DFT results

formula, space group, system, method, remark, result
In2Ga2AlP5, Imm2, "(010) surface, 4.0 Å film", PBEsol, -, electron affinity 3.81 eV
ordered Mg₀.₂Zn₀.₈S₀.₈Se₀.₂, Cm, "point defect P(S) (site 2 of 4), on 1 of 12 sublattice sites", LDA, doubtful, net spin moment of the cell 0.095 μB; largest spin moment on one atom 0.035 μB
KMnFeAs2, Cmme, "(110) surface, 7.3 Å film", LDA, -, work function 3.75 eV
body-centered cubic W(110) slab, -, d_slab = 4.5 Å, revPBE, -, density of states within about 0.2 eV of the Fermi level 0.994 states/eV per atom